DFT results

Calculations on the Al2SrTe4(1 0 0) surface [#125] (12.3-Å-thick slab) with DFT-PBEsol yield an ionization potential of 5.52 eV.
Calculations on a free-standing 2D crystal of AgP2S6V [#13] (2-layer) with r²SCAN+D3(BJ) (remark: not the ground state) yield an ionization potential of 5.97 eV.